Computed values

Compound; Space group; System; lab value; Theory; Result
Y3Te4; R-3m; spin-orbit: if heavy; -; the Boltzmann equation for a metal (r2SCAN, scaled by Ziman's formula, with PBEsol's spin-orbit correction); phonon-limited resistivity at 77 K from the Ziman formula (r2SCAN, including any spin-orbit correction) 26.04 micro-ohm cm
rhombohedral B8 C1 Hg1 Ti6; R3m; -; -; DFT-r2SCAN; ρ(300 K) 12.1 micro-ohm cm
monoclinic Al1 Bi2 Cs3; P21/c; temperature: 300; -; Boltzmann equation in PET-MAD, on a structure that the potential relaxed and DFT didn't; "orientationally averaged κph at T = 300 K from the BTE with MLIP force constants 0.19 W/mK; lattice thermal conductivity (LTC) along the highest-LTC direction, MLFF-based BTE, 300 K 0.21 W/mK; smallest eigenvalue of κ_lat (ML potential, phonon BTE, T = 300 K) 0.18 W/mK; ratio of largest to smallest principal lattice thermal conductivity at 300 K from the phonon Boltzmann equation with a machine-learnt potential 1.18; isotopically pure mean κL at 300 K (MLIP, BTE) 0.19 W/mK; average phonon linewidth as a percentage of frequency at 300 K from a BTE calculation with a machine learning potential (MLP) 4.67 %"
orthorhombic Hf3 O8 Pb1; Immm; -; -; DFT-HSE06; calculated VBM–CBM gap 3.10 eV
orthorhombic As2 Pt2 Sr1; Pbcn; temperature: 600, bands: hse06, carriers: electrons, doping: 19; -; phonons at Γ and the response to a field (r2SCAN); "εs (AMSET input) 21.7; effective energy of the polar optical phonons 13 meV"
rhombohedral Ge4 Mg1 Se2; R-3m; -; -; r2SCAN+rVV10; net magnetization 0.00 μB per atom
rhombohedral bismuth trisulfide; R-3m; -; Bi2S3 (Pnma): smallest direct gap = 1.7 eV (electrodeposited film); r2SCAN+rVV10; calculated Eg^dir 0.98 eV
hexagonal aluminium monosulfide; P63/mmc; -; -; DFT-r2SCAN; formation energy -1.02 eV atom⁻¹
tetragonal Ag2 Si1 Te4 Zn1; I-4; -; -; DFT-HSE06; formation energy -0.30 eV atom⁻¹
orthorhombic Bi14 O26 Se2 Te5; Fmm2; -; -; r2SCAN+rVV10; mean atomic volume 17.1 Å³/atom
monoclinic aluminum orthovanadate; C2/m; -; -; r2SCAN+U; static relative permittivity 19.7
hexagonal Nb3 S4; P63/m; -; -; DFT-r2SCAN; formation energy -1.31 eV atom⁻¹